HSE06 (relaxed in HSE06) predicts that N_O in amorphous In-Zn oxide (In:Zn = 1:2) (O site, d(Zn–O) = 1.86, 1.90, 1.90 Å in the defect-free cell) (remark: a learned potential made the glass; not checked against measurements, and a related check on crystals missed; one site in one model) has an O vacancy filling energy relative to ½N₂ (q = 0 empty, q = -1 filled, E_F at the CBM, negative if exothermic) of 1.32 eV and an O vacancy filling energy relative to ½N₂ (q = +2 empty, q = -1 filled, E_F at the CBM, negative if exothermic) of 0.87 eV. HSE06 predicts that the N_O defect in amorphous InGaZnO₄ with a low mass density of 4.75 g cm⁻³ (original O-site coordination: 1 Ga + 2 In at 1.83, 2.10 and 2.21 Å, respectively) (remark: a learned potential made the glass; not checked against measurements, and a related check on crystals missed; one site in one model) has an O vacancy filling energy relative to ½N₂ (q = 0 empty, q = -1 filled, E_F at the CBM, negative if exothermic) of 0.95 eV and an O vacancy filling energy relative to ½N₂ (q = +2 empty, q = -1 filled, E_F at the CBM, negative if exothermic) of -0.60 eV. HISS gives the N_O defect in a-In-Ga-Zn-O with a cation ratio of In:Ga:Zn = 1:1:2 (O site, original bond lengths Ga–O 1.92 Å, Zn–O 1.94 and 2.03 Å, In–O 2.20 Å) (remark: a learned potential made the glass; not checked against measurements, and a related check on crystals missed; one site in one model) an O vacancy filling energy relative to ½N₂ (q = 0 empty, q = -1 filled, E_F at the CBM, negative if exothermic) of -0.82 eV and an O vacancy filling energy relative to ½N₂ (q = +2 empty, q = -1 filled, E_F at the CBM, negative if exothermic) of -1.32 eV. HISS gives the F_O defect in a-In-Ga-Zn-O with a cation ratio of In:Ga:Zn = 10:1:1 (O site, original bond lengths 1.86 Å (Ga) and 2.18, 2.24, 2.28 Å (In)) (remark: a learned potential made the glass; not checked against measurements; one site in one model; includes a lasting rearrangement of the glass) an O vacancy filling energy relative to ½F₂ (q = 0 empty, q = +1 filled, E_F at the CBM, negative if exothermic) of -4.97 eV and an O vacancy filling energy relative to ½F₂ (q = +2 empty, q = +1 filled, E_F at the CBM, negative if exothermic) of -5.17 eV. HSE06 gives the N_O defect in a-In-Ga-Zn-O with a cation ratio of In:Ga:Zn = 3:2:1 (oxygen position formerly bound to gallium (1.82 Å), zinc (1.88 Å) and indium (2.14 Å)) (remark: a learned potential made the glass; not checked against measurements, and a related check on crystals missed; one site in one model) an O vacancy filling energy relative to ½N₂ (q = 0 empty, q = -1 filled, E_F at the CBM, negative if exothermic) of 0.87 eV and an O vacancy filling energy relative to ½N₂ (q = +2 empty, q = -1 filled, E_F at the CBM, negative if exothermic) of 0.91 eV. DD-PBE0 predicts that the Cl_O defect in a-In-Ga-Zn-O with a cation ratio of In:Ga:Zn = 2:1:1 (3-fold O site, pre-defect distances 1.83/1.84 Å to Ga and 2.03 Å to Zn) (remark: a learned potential made the glass; not checked against measurements; one site in one model) has an O vacancy filling energy relative to ½Cl₂ (q = 0 empty, q = +1 filled, E_F at the CBM, negative if exothermic) of -1.17 eV and an O vacancy filling energy relative to ½Cl₂ (q = +2 empty, q = +1 filled, E_F at the CBM, negative if exothermic) of -1.11 eV. HSE06 (relaxed in HSE06) gives the Cl_O defect in a-In-Ga-Zn-O with a cation ratio of In:Ga:Zn = 5:1:6 (average over sites) (remark: a learned potential made the glass; not checked against measurements) an O vacancy filling energy relative to ½Cl₂ (q = 0 empty, q = +1 filled, E_F at the CBM, negative if exothermic) of -1.66 eV and an O vacancy filling energy relative to ½Cl₂ (q = +2 empty, q = +1 filled, E_F at the CBM, negative if exothermic) of -1.51 eV. r²SCAN predicts that N_O in amorphous In-Zn oxide (In:Zn = 1:1) (site: O, original first shell: 3 Zn at 1.92/1.96/2.04 Å + 1 In at 2.21 Å) (remark: a learned potential made the glass; not checked against measurements, and a related check on crystals missed; one site in one model; in a larger cell the conduction band may take its electrons) has an O vacancy filling energy relative to ½N₂ (q = 0 empty, q = -1 filled, E_F at the CBM, negative if exothermic) of 1.07 eV and an O vacancy filling energy relative to ½N₂ (q = +2 empty, q = -1 filled, E_F at the CBM, negative if exothermic) of 2.17 eV. HSE06 gives F_O in amorphous In-Ga oxide (In:Ga = 2:1) (average over sites) (remark: a learned potential made the glass; not checked against measurements; the sites that gave a value needn't be typical) an O vacancy filling energy relative to ½F₂ (q = 0 empty, q = +1 filled, E_F at the CBM, negative if exothermic) of -4.67 eV and an O vacancy filling energy relative to ½F₂ (q = +2 empty, q = +1 filled, E_F at the CBM, negative if exothermic) of -3.96 eV. DD-PBE0 gives the N_O defect in a-In-Ga-Zn-O with a cation ratio of In:Ga:Zn = 2:1:2 (original O-site coordination: 1 Zn + 2 In at 1.97, 2.04 and 2.09 Å, respectively) (remark: a learned potential made the glass; not checked against measurements, and a related check on crystals missed; one site in one model) an O vacancy filling energy relative to ½N₂ (q = 0 empty, q = -1 filled, E_F at the CBM, negative if exothermic) of 0.83 eV and an O vacancy filling energy relative to ½N₂ (q = +2 empty, q = -1 filled, E_F at the CBM, negative if exothermic) of -0.19 eV. r²SCAN gives N_O in amorphous In-Zn oxide (In:Zn = 2:1) (O site, d(In–O) = 2.04, 2.05, 2.11 Å in the defect-free cell) (remark: a learned potential made the glass; not checked against measurements, and a related check on crystals missed; one site in one model) an O vacancy filling energy relative to ½N₂ (q = 0 empty, q = -1 filled, E_F at the CBM, negative if exothermic) of 1.84 eV and an O vacancy filling energy relative to ½N₂ (q = +2 empty, q = -1 filled, E_F at the CBM, negative if exothermic) of 2.39 eV. DD-PBE0 predicts that the F_O defect in a-In-Ga-Zn-O with a cation ratio of In:Ga:Zn = 1:3:2 (3-fold O site, pre-defect distances 1.82/1.83 Å to Ga and 1.99 Å to Zn) (remark: a learned potential made the glass; not checked against measurements; one site in one model) has an O vacancy filling energy relative to ½F₂ (q = 0 empty, q = +1 filled, E_F at the CBM, negative if exothermic) of -3.21 eV and an O vacancy filling energy relative to ½F₂ (q = +2 empty, q = +1 filled, E_F at the CBM, negative if exothermic) of -5.98 eV. HISS predicts that N on O's site in amorphous In-Ga-Zn oxide (In:Ga:Zn = 3:1:2) (at an O site originally bonded to Ga at 1.85 Å, Zn at 2.02 Å, Zn at 2.05 Å, In at 2.11 Å) (remark: a learned potential made the glass; not checked against measurements, and a related check on crystals missed; one site in one model) has an O vacancy filling energy relative to ½N₂ (q = 0 empty, q = -1 filled, E_F at the CBM, negative if exothermic) of 0.51 eV and an O vacancy filling energy relative to ½N₂ (q = +2 empty, q = -1 filled, E_F at the CBM, negative if exothermic) of 0.62 eV. HSE06 (relaxed in HSE06) predicts that F on O's site in amorphous In-Ga-Zn oxide (In:Ga:Zn = 1:4:1) (at an O site originally bonded to Ga at 1.82 Å, Ga at 1.83 Å, Zn at 2.02 Å) (remark: a learned potential made the glass; not checked against measurements; one site in one model) has an O vacancy filling energy relative to ½F₂ (q = 0 empty, q = +1 filled, E_F at the CBM, negative if exothermic) of -3.56 eV and an O vacancy filling energy relative to ½F₂ (q = +2 empty, q = +1 filled, E_F at the CBM, negative if exothermic) of -5.19 eV. HSE06 gives the N_O defect in a-In-Ga-Zn-O with a cation ratio of In:Ga:Zn = 5:1:3 (oxygen position formerly bound to gallium (1.79 Å), zinc (1.88 Å) and indium (2.10 Å)) (remark: a learned potential made the glass; not checked against measurements, and a related check on crystals missed; one site in one model) an O vacancy filling energy relative to ½N₂ (q = 0 empty, q = -1 filled, E_F at the CBM, negative if exothermic) of 1.64 eV and an O vacancy filling energy relative to ½N₂ (q = +2 empty, q = -1 filled, E_F at the CBM, negative if exothermic) of 2.34 eV. HSE06 predicts that N_O in amorphous In-Ga oxide (In:Ga = 1:1) (avg. of 4 sites, 1 In + 2 Ga around the substituted O position) (remark: a learned potential made the glass; not checked against measurements, and a related check on crystals missed) has an O vacancy filling energy relative to ½N₂ (q = +2 empty, q = -1 filled, E_F at the CBM, negative if exothermic) of 0.49 eV. DD-PBE0 predicts that the N_O defect in a-In-Ga-Zn-O with a cation ratio of In:Ga:Zn = 2:1:3 (original O-site coordination: 1 Ga + 2 Zn at 1.78, 1.88 and 1.97 Å, respectively) (remark: a learned potential made the glass; not checked against measurements, and a related check on crystals missed; one site in one model) has an O vacancy filling energy relative to ½N₂ (q = 0 empty, q = -1 filled, E_F at the CBM, negative if exothermic) of 0.66 eV and an O vacancy filling energy relative to ½N₂ (q = +2 empty, q = -1 filled, E_F at the CBM, negative if exothermic) of -0.31 eV. DD-PBE0 gives the N_O defect in a-In-Ga-Zn-O with a cation ratio of In:Ga:Zn = 2:3:1 (on a fourfold-coordinated O site with Ga (1.95, 2.12 Å) and In (2.13, 2.30 Å) neighbors in the defect-free host) (remark: a learned potential made the glass; not checked against measurements, and a related check on crystals missed; one site in one model) an O vacancy filling energy relative to ½N₂ (q = 0 empty, q = -1 filled, E_F at the CBM, negative if exothermic) of -0.80 eV and an O vacancy filling energy relative to ½N₂ (q = +2 empty, q = -1 filled, E_F at the CBM, negative if exothermic) of -1.99 eV. r²SCAN gives F on O's site in amorphous Ga-Zn oxide (Ga:Zn = 1:1) (at an O site originally bonded to Ga at 1.89 Å, Zn at 1.94 Å, Zn at 1.97 Å, Zn at 2.05 Å) (remark: a learned potential made the glass; not checked against measurements; one site in one model; includes a lasting rearrangement of the glass) an O vacancy filling energy relative to ½F₂ (q = 0 empty, q = +1 filled, E_F at the CBM, negative if exothermic) of -4.05 eV and an O vacancy filling energy relative to ½F₂ (q = +2 empty, q = +1 filled, E_F at the CBM, negative if exothermic) of -5.31 eV. HSE06 (relaxed in HSE06) gives Cl on O's site in amorphous In-Zn oxide (In:Zn = 1:5) (at an O site originally bonded to Zn at 1.94 Å, Zn at 1.94 Å, Zn at 2.03 Å, Zn at 2.14 Å) (remark: a learned potential made the glass; not checked against measurements; one site in one model) an O vacancy filling energy relative to ½Cl₂ (q = 0 empty, q = +1 filled, E_F at the CBM, negative if exothermic) of -2.36 eV and an O vacancy filling energy relative to ½Cl₂ (q = +2 empty, q = +1 filled, E_F at the CBM, negative if exothermic) of -1.68 eV. DD-PBE0 predicts that the Cl_O defect in a-In-Ga-Zn-O with a cation ratio of In:Ga:Zn = 1:3:6 (on the site of a host O formerly bound to Zn (1.93 Å), Zn (1.98 Å), Zn (2.00 Å) and Zn (2.11 Å)) (remark: a learned potential made the glass; not checked against measurements; one site in one model) has an O vacancy filling energy relative to ½Cl₂ (q = 0 empty, q = +1 filled, E_F at the CBM, negative if exothermic) of -2.00 eV and an O vacancy filling energy relative to ½Cl₂ (q = +2 empty, q = +1 filled, E_F at the CBM, negative if exothermic) of -4.03 eV. HSE06 (relaxed in HSE06) predicts that the N_O defect in a-In-Ga-Zn-O with a cation ratio of In:Ga:Zn = 1:2:1 (oxygen position formerly bound to gallium (1.85 Å), zinc (1.94 Å) and indium (2.27 Å)) (remark: a learned potential made the glass; not checked against measurements, and a related check on crystals missed; one site in one model) has an O vacancy filling energy relative to ½N₂ (q = 0 empty, q = -1 filled, E_F at the CBM, negative if exothermic) of 0.35 eV and an O vacancy filling energy relative to ½N₂ (q = +2 empty, q = -1 filled, E_F at the CBM, negative if exothermic) of -0.88 eV. DD-PBE0 predicts that a substitutional fluorine impurity (F_O) in amorphous In₂O₃ (on the site of a host O formerly bound to In (2.12 Å), In (2.15 Å), In (2.17 Å) and In (2.47 Å)) (remark: a learned potential made the glass; not checked against measurements; one site in one model) has an O vacancy filling energy relative to ½F₂ (q = 0 empty, q = +1 filled, E_F at the CBM, negative if exothermic) of -4.43 eV and an O vacancy filling energy relative to ½F₂ (q = +2 empty, q = +1 filled, E_F at the CBM, negative if exothermic) of -4.19 eV. HSE06 (relaxed in HSE06) predicts that F on O's site in amorphous Ga-Zn oxide (Ga:Zn = 1:2) (at an O site originally bonded to Ga at 1.82 Å, Zn at 1.92 Å, Zn at 1.99 Å) (remark: a learned potential made the glass; not checked against measurements; one site in one model) has an O vacancy filling energy relative to ½F₂ (q = 0 empty, q = +1 filled, E_F at the CBM, negative if exothermic) of -4.36 eV and an O vacancy filling energy relative to ½F₂ (q = +2 empty, q = +1 filled, E_F at the CBM, negative if exothermic) of -5.73 eV.